- LaP₂ (#9): r2SCAN gap slope with pressure -7.1 meV/GPa, theoretical gap slope with log volume 0.50 eV, theoretical least direct gap slope with log volume -0.04 eV, hydrostatic bulk modulus 70.7 GPa
- Mg₂Pd₂Al (#15): r2SCAN quadrupole coupling size (Pd) 204 MHz, highest NQR line (Pd) 60.7 MHz, field gradient Vzz (Al) -3.30 ×10²¹ V/m², field gradient's asymmetry (Al) 0.32, quadrupole coupling size (Al) 11.7 MHz, highest NQR line (Al) 3.44 MHz
- ScZrNiRu (#47): r2SCAN nearest neighbours (Sc–Ni) 2.77 Å, nearest neighbours (Zr–Ru) 2.77 Å
- Sr₂Zn₄In₃Ge (#115): r2SCAN permittivity at 633 nm (ε1) -4.2, permittivity at 633 nm (ε2) 19